Simulation summary

crystal  case  method  remark  initial-state In 1s core-level binding energy shift relative to the In average in the defect-free film [eV]  initial-state chemical shift of the In 1s XPS binding energy from the same atom's defect-free value [eV]
non-crystalline In–Ga–Zn oxide with [In]:[Ga]:[Zn] = 1:1:4  In atom (with a share of the trapped electrons; neighbours O at 2.16, 2.24 and 2.33 Å; nearest metal Zn at 2.65 Å; 4.11 Å from the defect) at an O vacancy holding one H (charge -1; as H on metal; the missing O was bonded to 1 Ga and 3 Zn; nearest metals Ga at 1.7 Å, Zn at 2.0 Å, Zn at 2.5 Å, Zn at 2.6 Å and Zn at 3.3 Å)  r²SCAN  not checked against measurements; a learned potential made the glass; it may ionize in a larger cell; metals trap two of the electrons, and in HSE06 such forms are almost never as stable as charge +1; includes a lasting rearrangement of the glass; without the cell's charged background, about 0.2 eV higher per unit of positive charge; with the core hole its sign may differ  0.23  0.24
amorphous InGaZnO4 (cooled at 270 K/ps)  In atom (with a share of the trapped electrons; neighbours O at 2.09, 2.22, 2.25 and 2.26 Å; nearest metal In at 2.68 Å; 2.05 Å from the defect) at an O vacancy (charge 0; the missing O was bonded to 3 In and 1 Ga; nearest metals In at 1.5 Å, In at 2.1 Å, In at 2.4 Å, Ga at 2.8 Å and In at 3.7 Å)  r²SCAN  not checked against measurements; a learned potential made the glass; with the core hole its sign may differ  0.45  0.30
amorphous In-Ga-Zn oxide (In:Ga:Zn = 2:2:1)  In atom (bonded to 6 O; 3.86 Å from the defect) at interstitial H (charge +1; as a hydroxyl; nearest metals Ga at 2.4 Å, Ga at 2.4 Å, In at 2.9 Å, In at 3.1 Å and Ga at 3.1 Å)  r²SCAN  not checked against measurements; a learned potential made the glass; without the cell's charged background, about 0.2 eV higher per unit of positive charge; with the core hole its sign may differ  1.09  0.01
amorphous In-Ga-Zn oxide (In:Ga:Zn = 1:1:2)  In atom (bonded to 5 O; 2.47 Å from the defect) at an O vacancy (charge 0; the missing O was bonded to 2 In and 2 Zn; nearest metals Zn at 1.7 Å, In at 1.8 Å, In at 2.5 Å, Zn at 2.6 Å and Zn at 3.5 Å)  r²SCAN  not checked against measurements; a learned potential made the glass; with the core hole its sign may differ  0.24  0.10